With rev-vdW-DF2, we obtain for MoN(CO)$_{3}$ adsorbed on the Mo/N-terminated (001) surface of β-Mo$_{2}$N a smallest bond length between Mo of the adsorbate and N of the surface of 2.30 angstrom, a shortest bond from adsorbate Mo to surface Mo of 2.71 angstrom, a smallest bond length between C of the adsorbate and Mo of the surface of 2.15 angstrom, a smallest bond length between O of the adsorbate and Mo of the surface of 2.19 angstrom, a smallest bond length between N of the adsorbate and Mo of the surface of 1.81 angstrom and a longest intra-adsorbate Mo-C bond length of 2.12 angstrom.